Calculated properties

[HSE06 ΔSCF on r2SCAN+rVV10 geometries] clean a-InGaZnO₄ slab, surface Zn atom (bonded to H and 3 O; 1.1 Å below the adsorbate-free surface's top heavy atom) beside intact adsorbed SiH2I2, surface concentration Γ = 0.86 nm⁻² (remark: its lab check passed, but had no case like this; one small patch, and a learned potential made the glass; its calibration, in a metal, may not carry over; at best metastable, as a reacted form is lower): Zn 2p3/2 XPS peak position on a binding-energy scale zeroed at the adsorbate-free surface's vacuum level and calibrated with one measured line = 1028.60 eV
[r2SCAN+rVV10] unsupported (011) nanosheet comprising 4 cationic layers of orthorhombic Pca21-Hf₀.₅Zr₀.₅O₂, polar along c, Hf and Zr ordered in alternate layers, positive face carrying 1 extra OH⁻ and negative face 1 extra H⁺ per 37 Å² (remark: not checked against measurements; rough): singlet-to-triplet excitation energy = 4.5 eV
[transition-state theory on rev-vdW-DF2//r2SCAN+rVV10] pristine Ru(0001), reaction [C6H15O3Si]* + Hf(OtBu)4 → OtBu* + [C6H15O3Si]Hf(OtBu)3* (Hf(OtBu)4 = tetrakis(tert-butoxo)hafnium) at a full inhibitor layer of trimethoxy(propyl)silane (bound by Si(nPr)(OMe)3 → SiC6H15O3* + ½ H2; 1.9 per nm²), less one molecule per cell,, in-plane cell area 1.57 nm², pressure of the gas 10 Pa (remark: not checked against measurements; an unconfirmed saddle; other bonds change too; with estimated vibrations): log10 of the site-normalized net reaction rate in s⁻¹ at 150 °C, with competing channels neglected = -20.3, log10 of the site-normalized net reaction rate in s⁻¹ at 250 °C, with competing channels neglected = -17.4, log10 of the site-normalized net reaction rate in s⁻¹ at 350 °C, with competing channels neglected = -15.4
[r2SCAN+rVV10] 2×1 reconstruction of the clean Si(001) surface, reaction Ge2H6(g) → Ge2H5* + H* (dissociative adsorption; Ge2H5 goes to the Ge atom and H to the Si atom) at neighbouring atoms of two dimers in one row (bare Si and bare Ge), 2.36 nm² simulation cell (remark: not checked against measurements): adsorption energy of the reactant before it reacts (negative values mean binding) = -0.70 eV, reaction energy relative to the separated reactants = -2.14 eV